DFT results

Formula & Symmetry & System & Theory & Remark & Result \\
\hline
bilayer of H-WSTe (Te-W-S from the bottom) on H-WSTe (S-W-Te from the bottom) sliding from AbA BcB to AbA CaC stacking & - & anion positions in capital letters, lowest atomic plane first & LDA & not checked against measurements & shear domain wall energy (Frenkel-Kontorova model) 0.969 eV/nm; FK-model line energy of a tensile stacking boundary 1.500 eV/nm; width of a tensile stacking boundary according to the Frenkel-Kontorova model 6.57 nm \\
NbP & I41md & cleavage on the (001) plane, NbAs-type structure, cut between atomic planes 1.91 Å apart, with Nb outermost on one side and P on the other & r2SCAN & r2SCAN probably overstates the clean faces' magnetism & maximum local magnetic moment at a rigid opening of 1.4 Å 0.50 Bohr magnetons; maximum local magnetic moment at a rigid opening of 1.9 Å 0.69 Bohr magnetons; maximum local magnetic moment at a rigid opening of 2.6 Å 0.83 Bohr magnetons; maximum local magnetic moment at a rigid opening of 3.6 Å 0.85 Bohr magnetons; max. atomic magnetic moment (rigid cleavage, fully separated) 0.83 Bohr magnetons \\